## amorphous SiO2 with 4.1 Si-CH3 per nm², band of the symmetric Si-C stretch of CH3 bonded to Si (mixed with the rock of CH3 bonded to Si; motion of the slab's own bonds; one mode per cell), 1.5 nm² surface cell
PBEsol results
remark: not checked against measurements; one small patch, and a learned potential made the glass; less sure, as it couples to atoms that were held
per-cell infrared absorption intensity for light polarized normal to the surface: 2.5 km/mol

## Si(111) with each topmost Si atom capped by a single H, band of the antisymmetric C-H stretch of CH3 bonded to N (6 modes per cell) at the reacting site after the step Si-H* + Hf(NEtMe)4 → Si-Hf(NEtMe)3* + HNEtMe, 1.2 nm² surface cell
PBEsol results
remark: not checked against measurements; the product may have lower forms; rough, from few k-points
infrared band strength per cell, summed over the two in-plane axes: 190 km/mol